1. SrAlGeH (P3m1, #156): PET-OMat-S+D3(BJ) (machine-learned potential) shear modulus (Hill average) 44.13 GPa, Young's modulus (Hill average) 103.5 GPa, elastic constant C11 142.9 GPa, elastic constant C12 35.45 GPa, elastic constant C13 23.90 GPa, elastic constant C33 62.73 GPa
2. InI (Pm$\bar{3}$m, #221): PET-MAD-S 1.6 (machine-learned potential) shear modulus (Hill average) 8.05 GPa, Young's modulus (Hill average) 21.14 GPa, elastic constant C11 33.01 GPa, elastic constant C12 11.79 GPa, elastic constant C44 6.68 GPa, Poisson's ratio (Hill average) 0.313
3. In$_{3}$PAs$_{2}$ (Cmc2$_{1}$, #36): PET-MAD-S 1.6 (machine-learned potential) shear modulus (Hill average) 27.70 GPa, Young's modulus (Hill average) 71.88 GPa, Poisson's ratio (Hill average) 0.297, Vickers hardness (empirical estimate) 4.183 GPa, longitudinal speed of sound in a polycrystal 4.262 km/s, transverse speed of sound in a polycrystal 2.289 km/s
4. OsSe$_{2}$ (Pnnm, #58): PET-MAD-S 1.6 (machine-learned potential) shear modulus (Hill average) 106.5 GPa, Young's modulus (Hill average) 263.2 GPa, Poisson's ratio (Hill average) 0.236, longitudinal speed of sound in a polycrystal 5.449 km/s, transverse speed of sound in a polycrystal 3.204 km/s, elastic Debye temperature 399.2 K
5. cubic perovskite SrTaO$_{3}$ (Pm$\bar{3}$m, #221): PET-OMAD-S (machine-learned potential) shear modulus (Hill average) 73.83 GPa, Young's modulus (Hill average) 195.9 GPa, elastic constant C11 395.4 GPa, elastic constant C12 85.13 GPa, elastic constant C44 42.62 GPa, Poisson's ratio (Hill average) 0.327
6. CrMoC2 (P4/mmm), on the lattice of CrTaC2: PET-OMat-S (machine-learned potential) shear modulus (Hill average) 115.2 GPa, Young's modulus (Hill average) 283.8 GPa, elastic constant C11 333.9 GPa, elastic constant C12 103.0 GPa, elastic constant C13 83.55 GPa, elastic constant C33 380.7 GPa
7. RbCaCl3 (Pm-3m): MACE-MPA-0 (machine-learned potential) shear modulus (Hill average) 12.12 GPa, Young's modulus (Hill average) 31.07 GPa, elastic constant C11 51.47 GPa, elastic constant C12 9.86 GPa, elastic constant C44 8.31 GPa, Poisson's ratio (Hill average) 0.282
8. TlI (Fm-3m): rSCAN shear modulus (Hill average) 6.41 GPa, Young's modulus (Hill average) 16.98 GPa, elastic constant C11 40.33 GPa, elastic constant C12 4.03 GPa, elastic constant C44 2.62 GPa